{"compound": "amorphous InGaZnO4 of low density (5.24 g/cm³)", "system": "Zn atom (bonded to 4 O; 3.77 Å from the defect) at an O vacancy holding one H (charge +1; as H on metal; the missing O was bonded to 1 Ga and 2 Zn; nearest metals Ga at 1.9 Å, Zn at 2.1 Å, Zn at 2.2 Å, Zn at 3.0 Å and Ga at 3.0 Å)", "method": "HSE06 on r2SCAN geometries", "remark": "such values missed their lab check; a learned potential made the glass; includes a lasting rearrangement of the glass", "C_Q(⁶⁷Zn) [MHz]": 23.2}